the second transition state in the aqueous oxidation of the Si-Ge bond of SiF3-Ge(SiH3)3 (a cluster model of SiGe) by H2O2, 3 further explicit waters, etchant at 1 mol/L, multistep oxidation; at this point: Ge-O forms, Si-Ge breaks, O-O breaks and H transfer by B3LYP-D4/C-PCM => Si–Ge(leaving group) distance 2.507 angstrom, imaginary frequency (absolute value) 319 cm-1
first intermediate of hydrolysis of the Si-Ge bond of the SiGe cluster model Si(OH)3-Ge(SiH3)3 in water, 3 further explicit waters, in pure water, associative path; at this point: adduct by B3LYP-D4/C-PCM => Si–Ge(leaving group) distance 2.403 angstrom
first transition structure for scission of the Si-Ge bond of Si(GeH3)(OH)2-GeH3, a molecular model of SiGe, by the F⁻ ion in water, 2 further explicit waters, etchant at 1 mol/L, associative path; at this point: Si-F forms by B3LYP-D4/C-PCM => Si–Ge(leaving group) distance 2.399 angstrom, imaginary frequency (absolute value) 135 cm-1, Si-F distance (forming bond) 2.139 angstrom, angle of the bond being formed to the leaving-group bond 80 deg
TS1 for Si–Ge bond cleavage in Si(GeH3)(SiH3)(OH)-GeH3 (SiGe cluster model) by aqueous OH⁻, 3 further explicit waters, etchant at 1 mol/L, associative path; at this point: Si-O forms by B3LYP-D4/C-PCM => Si–Ge(leaving group) distance 2.392 angstrom, imaginary frequency (absolute value) 121 cm-1, Si-O distance (forming bond) 2.413 angstrom, angle of the bond being formed to the leaving-group bond 82 deg